With r²SCAN, we obtain for hcp Ru (21-31) twin boundary, F segregant (substitutional solute on the Ru sublattice at the boundary plane, 0.93 nm²/solute) (remark: this method missed its lab check) an E_seg relative to a substitutional site in bulk Ru (negative if bound) of -2.01 eV.